Calculated properties

Within r2SCAN meta-GGA, As on Si's site next to interstitial C in diamond cubic Si [Fd-3m] (charge +1) (remark: such values missed their lab check; one k-point can split like atoms by about 0.3 eV; the frozen core may make Si's shifts 10 to 20% too large) is found to have an initial-state ΔBE(Si 2p) vs. defect-free crystal (single atom at r = 4.3 Å from defect center) of 0.02 eV, an initial-state ΔBE(Si 2p) vs. defect-free crystal (single atom at r = 4.8 Å from defect center) of 0.18 eV and an initial-state ΔBE(Si 2p) vs. defect-free crystal (single atom at r = 5.4 Å from defect center) of 0.23 eV.
Within r2SCAN meta-GGA, a vacancy–P defect pair (VSi–PSi) in 4H-CSi [P63mc] (4H polytype, charge -3, on the Si site with 4 C at 1.88 to 1.89 Å and the Si site with 4 C at 1.89 to 1.90 Å) (remark: such values missed their lab check) is found to have a Si 2p binding-energy shift from the defect-free crystal in the initial-state approximation (average of 2 atoms 3.4 Å from the defect center) of -1.55 eV, an initial-state ΔBE(C 1s) vs. defect-free crystal (single atom at r = 3.4 Å from defect center) of -2.70 eV and a Si 2p binding-energy shift from the defect-free crystal in the initial-state approximation (average of 2 atoms 4.0 Å from the defect center) of -1.53 eV.
Substitutional P on the Si site (PSi) in beta-N4Si3 (net charge -1 e) was studied in r2SCAN meta-GGA (remark: such values missed their lab check), where its initial-state ΔBE(Si 2p) vs. defect-free crystal (single atom at r = 3.5 Å from defect center) equals -1.50 eV, its initial-state ΔBE(N 1s) vs. defect-free crystal (single atom at r = 3.6 Å from defect center) equals -0.78 eV, its initial-state ΔBE(Si 2p) vs. defect-free crystal (single atom at r = 3.6 Å from defect center) equals -1.52 eV, its initial-state ΔBE(N 1s) vs. defect-free crystal (single atom at r = 3.7 Å from defect center) equals -0.32 eV, its initial-state ΔBE(N 1s) vs. defect-free crystal (single atom at r = 4.0 Å from defect center) equals -0.71 eV and its N 1s binding-energy shift from the defect-free crystal in the initial-state approximation (average of 2 atoms 4.8 Å from the defect center) equals -0.74 eV.
Within r2SCAN meta-GGA, a Ge–C defect pair (GeSi–CO) in low quartz (O2Si) (net charge -2 e) (remark: such values missed their lab check; the frozen core may make Si's shifts 10 to 20% too large) is found to have an initial-state ΔBE(Si 2p) vs. defect-free crystal (single atom at r = 0.9 Å from defect center) of -2.48 eV, an initial-state ΔBE(Si 2p) vs. defect-free crystal (single atom at r = 2.7 Å from defect center) of -2.33 eV, an initial-state ΔBE(Si 2p) vs. defect-free crystal (single atom at r = 3.2 Å from defect center) of -1.66 eV and an initial-state ΔBE(Si 2p) vs. defect-free crystal (single atom at r = 5.0 Å from defect center) of -3.14 eV.